Computed values

monoclinic In3AsSe6 in Cm, No. 8 by HSE06+D3 -> computed least direct gap 1.23 eV, computed band gap with spin-orbit coupling 0.70 eV, density 6.27 g/cm³, energy above competing phases -6 meV/atom
Y4HfN4 in R-3m by r²SCAN -> density 6.91 g/cm³, cohesive energy 6.37 eV/atom, states at Fermi level 0.31 per eV per atom
rhombohedral WSi15N32 in R-3, No. 148 by r²SCAN -> energy of formation -0.51 eV/atom
SrB4S7 in Pmn21 by the study of doping limits (r2SCAN, against HSE06's band edges) -> n-type doping limit below the conduction-band bottom 1.51 eV, p-type doping limit above the valence-band top 0.35 eV, higher doping limit 1.51 eV
(0001) rhombohedral CrMo7 surface in R-3m, No. 166 by r²SCAN -> surface energy 3.09 J/m2
Sc3HfSi8 in Pmm2 by LDA -> net moment 0.00 μB/atom
hexagonal Zr4CdN3 in P63/mmc, No. 194 by r²SCAN -> computed band gap 0.00 eV
(10-2) monoclinic In6Se7 surface in P21/m, No. 11 by r2SCAN+rVV10 -> surface energy 0.41 J/m2